NbSn₃S₈ in P3m1, trigonal, Br atom occupying a S lattice site (site 3 of 8), 1/24 substitution by PBEsol+DMFT → largest instantaneous moment of a d shell 1.686 μB
CoAg₂Cu in P3m1, trigonal, Cd atom occupying a Cu lattice site (next to 3 Ag, 3 Co and 6 Cu), Cd doping level: 8.33% by PBEsol+DMFT → largest instantaneous moment of a d shell 1.841 μB